Crystal & Space group & Functional & HSE06 band gap reduction due to spin-orbit coupling [eV] \\
\hline
cubic Pb7SnTe8 & Fm-3m & HSE06 with spin-orbit coupling & 0.73 \\
hexagonal B5C6N5 & P-6m2 & HSE06 with spin-orbit coupling & 0.00 \\
Li13InNb14O28 & P-3 & HSE06 with spin-orbit coupling & 0.04 \\
orthorhombic BiIn2S4 & Imma & HSE06 with spin-orbit coupling & 0.00 \\